First-principles data

compound & symmetry & functional & remark & ε(0) & measured \\
\hline
rutile hafnia & - & DFT-PBEsol & - & 26 & HfO2 (phase not stated): static permittivity = 21 (approximate value) \\
lanthanum palladium oxide (La$_2$Pd$_2$O$_7$) & Fd-3m, #227 & DFT-PBEsol & doubtful & 20 & - \\